First-principles data

Compound & System & Method & Remark & Result \\
\hline
Si(111) terminated with one Cl per outermost Si atom & etch step (*Si)2SiCl2 + HCl(g) → (*Si)SiCl3 + *SiH (HCl breaking the Si-Si back bond; once the site has reacted with 1 HCl), 1.15 nm² cell & rev-vdW-DF2//r2SCAN+rVV10 & r2SCAN+rVV10 missed its lab check on barriers; includes the strain of a crowded layer & activation barrier (from the adsorbed state) 2.54 eV; transition-state energy (relative to the separated reactants) 2.39 eV; reverse barrier 2.24 eV; overall barrier (largest rise from any state to a later one) 2.54 eV \\
interstitial N$_{2}$ in a-Ga$_{2}$O$_{3}$ & at a site beside a void where it rests at charge 0 as an N2 molecule, with N bonded to no metal, and N bonded to no metal, Fermi level at the conduction band minimum, against N2 gas & HSE06 (relaxed in HSE06) & a learned potential made the glass; not checked against measurements; without dispersion; one site in one model & formation energy (charge 0) 0.83 eV \\
amorphous InGaZnO_x (In/Ga/Zn molar ratio 2/1/3) & O atom (bonded to 1 In and 2 Zn at 1.85 to 2.15 Å), defect-free, quenched sample 1 & r2SCAN with semicore states & such values missed their lab check; a learned potential made the glass & quadrupole coupling C_Q of ¹⁷O -3.14 MHz \\
gas-phase dissociative ionization e⁻ + MoCp(allyl)(CO) → MoCp(allyl)⁺ + CO + 2 e⁻ & - & B2GP-PLYP-D3(BJ)//ωB97X-D3(BJ) & not checked against measurements; a ground state's spin is unsure & thermochemical threshold energy at 0 K 8.28 eV \\
baddeleyite-type hafnium(IV) oxide & interstitial vanadium diffusion, path: the lowest for long-range travel along one line, charge +2 & PBEsol & a rival form or path lies close; not checked against measurements & migration volume (positive if pressure raises the barrier) 9.6 Å³ \\
the gas-phase reaction Ru(C2H4)(CO)4 → Ru(C2H4)(CO)3 + CO & - & a collision-limit estimate on CCSD(T)//PBE0-D3(BJ) & not checked against measurements & log10 of an upper bound on the high-pressure rate constant in s⁻¹ (200 °C) 3.2; log10 of an upper bound on the high-pressure rate constant in s⁻¹ (300 °C) 5.8; log10 of an upper bound on the high-pressure rate constant in s⁻¹ (400 °C) 7.7 \\
dissociation of adsorbed SiCl$_{2}$F$_{2}$ into adsorbed SiCl$_{2}$F and F on the Ni/Si-terminated NiSi(111) surface & - & r2SCAN+rVV10//rev-vdW-DF2 & the same calculation in rev-vdW-DF2 missed its lab check; the saddle is mainly another motion than the bond's breaking & activation barrier from the adsorbed reactant 0.82 eV; energy of the transition state relative to the gas-phase reactant 0.45 eV \\
the gas-phase dissociative electron attachment e⁻ + SnH3I → SnH3⁻ + I & - & r2SCAN-D4//ωB97X-D3(BJ) & not checked against measurements & thermochemical threshold energy at 0 K 0.87 eV \\
clean (100) surface of TiN & reaction [C4H9O3P]H* + MoCl5 → [C4H9O3P]MoCl4* + HCl at a full inhibitor layer of butylphosphonic acid (bound by BuPO3H2 → PC4H10O3* + ½ H2; 5.6 per nm²), less one molecule per cell,, 1.78 nm² cell & optB88-vdW//r2SCAN+rVV10 & not checked against measurements; an unconfirmed saddle & transition-state energy (relative to the separated reactants) -0.35 eV \\
Al$_{0.75}$Sc$_{0.25}$N with 18.8% cation-site Ti doping compensated by 6.25% cation-site vacancies in the layered-hexagonal (h-BN-type) phase, layers held planar & stress-free, one quasi-random Al24Sc12Ti9N48 cell & r2SCAN+rVV10 & - & effective coordination number of Al 4.4; mean bond length of Al 1.966 Å; effective coordination number of Ti 4.6; mean bond length of Ti 1.971 Å; effective coordination number of Sc 4.7; mean bond length of Sc 2.105 Å \\
HCO on the Al/Rh-terminated (110) surface of RhAl & - & rev-vdW-DF2 & - & shortest bond from adsorbate C to surface Rh 1.97 Å; shortest bond from adsorbate C to surface Al 2.50 Å; shortest bond from adsorbate O to surface Al 1.93 Å; C-H bond length within the adsorbate 1.11 Å; C-O bond length within the adsorbate 1.28 Å \\
gaseous GaF3 & name: gallium trifluoride & ωB97X-D3(BJ) & - & Ga-F distance (center to ligand) 1.729 Å; F-Ga-F angle 120 degrees \\
reaction CHNH* → CNH* + H* on Si-terminated ZrSi2(021) (axes c < a < b) & - & optB88-vdW//rev-vdW-DF2 & the same calculation in rev-vdW-DF2 missed its lab check & activation barrier from the adsorbed reactant 1.06 eV \\
gas-phase reaction Si(OMe)4 + H2S → Si(OMe)3(SH) + MeOH & - & ωB97M-V//PBE0-D3(BJ) & not checked against measurements; the barrier from the reactants' complex may be much higher & activation enthalpy at 298 K (one step, from separated reactants) 124.7 kJ/mol; Gibbs energy of activation at 298 K and 1 bar (one step, from separated reactants) 174 kJ/mol; Gibbs energy of activation at 500 K and 1 bar (one step, from separated reactants) 206 kJ/mol; Gibbs energy of activation at 700 K and 1 bar (one step, from separated reactants) 238 kJ/mol \\
reaction chain-C6* → 2 CCC* on Si-terminated MnP-type RhSi(011) (axes b < a < c) & chain-C6: a chain of bare carbon atoms & RPBE//rev-vdW-DF2 & - & activation barrier from the adsorbed reactant 1.73 eV \\
a-InGaZnO$_{4}$ obtained at a quenching rate of 270 K ps⁻¹ & Zn atom (neighbours O at 1.87, 1.98, 2.04 and 2.31 Å; nearest metal Zn at 2.77 Å; 2.53 Å from the defect) at interstitial H (charge +1; as a hydroxyl; nearest metals Ga at 2.3 Å, Zn at 2.5 Å, Zn at 2.6 Å, Ga at 2.6 Å and Zn at 2.8 Å) & LAK ΔSCF on r2SCAN geometries & not checked against measurements; a learned potential made the glass; includes a lasting rearrangement of the glass; without the cell's charged background, about 0.2 eV higher per unit of positive charge & core-level Zn 2p binding-energy shift (relative to its element's mean in the defect-free film) 0.50 eV \\
rutile (100) TiO$_{2}$/ZrO$_{2}$ SL & 1 and 3 cation planes in turn, stress-free, space group P2, the ideal rutile cell's axes & PBEsol & the same calculation in PBEsol on the r2SCAN+rVV10 structure missed its lab check & optical permittivity along a 5.30; optical permittivity along b 5.32; optical permittivity along c 5.69 \\
clean Co(0001) single-crystal surface & ordered monolayer of the thiol C11H24S (R-SH → RS* + ½ H2, R = undecyl), 3.81 molecules per nm², 1 per cell & optB88-vdW on rev-vdW-DF2 geometries & this kind of calculation missed its lab check; such changes were mostly too negative; noisy by about 0.05 eV & change in work function on coating -1.71 eV \\
formation of 2 phosphorus adatoms from adsorbed P2 on silicon-terminated tetragonal MoSi$_{2}$(112) & - & harmonic transition-state theory on RPBE//rev-vdW-DF2 & the surface itself rearranges & log10 of the forward rate constant in s⁻¹ (200 °C) 8.5; log10 of the forward rate constant in s⁻¹ (300 °C) 9.3; log10 of the forward rate constant in s⁻¹ (400 °C) 9.8; log10 of the backward rate constant in s⁻¹ (300 °C, per site at unit coverages) 7.3 \\
HCO(ads) → CH(ads) + O(ads) on Al-terminated Al$_{3}$Ti(110) & - & rev-vdW-DF2 & this method missed its lab check & activation barrier from the adsorbed reactant 0.11 eV \\
gas-phase ion-pair formation e⁻ + Hacac → acac⁺ (rearranged) + H⁻ + e⁻ & parent molecule: acetylacetone (enol), acac: the neutral radical of the acetylacetonato ligand & ωB97M-V//ωB97X-D3(BJ) & not checked against measurements & thermochemical threshold energy at 0 K 11.56 eV \\
clean C54-type TiSi$_{2}$(001) in comparison with amorphous SiO$_{2}$ at a surface OH concentration of 4.1 per nm² & initial uptake of MoCl5 after the inhibitor acetylacetone (enol) (100 Pa; a full layer wherever it stays), precursor at 10 Pa & transition-state theory on r2SCAN+rVV10 (no better than guessing on published processes) & this method missed its lab check on sticking probabilities; first steps on ideal surfaces, not a film's selectivity; one patch of a glass that a learned potential made; the slab has a lower form; this approach missed its lab check on selectivity; uptake on SiO2 may be too low; uptake on TiSi2(001) may be too high & log10 of the uptake rate on TiSi2(001) over that on SiO2 (250 °C) 1.0; log10 of the uptake rate on TiSi2(001) over that on SiO2 (400 °C) 0.9 \\
clean Si(001)-(2×1) surface with one Ga substituted just below the reaction site & reaction AsH3(g) → AsH2* + H* (dissociative adsorption) at the two atoms of one dimer (bare Si and bare Si), 2.36 nm² cell & r2SCAN+rVV10 & not checked against measurements; the adsorbed state is at another site & adsorption energy before reaction (negative if bound) -0.99 eV \\
h-BN-like GaN with 4.17% Lu substitution on the cation sublattice, layers constrained to be planar & stress-free, one quasi-random Ga46Lu2N48 cell & HSE06 on r2SCAN+rVV10 geometries & not checked against measurements & highest filled level relative to the wurtzite phase's (aligned at the anions) 0.59 eV; lowest empty level relative to the wurtzite phase's (aligned at the anions) -0.03 eV \\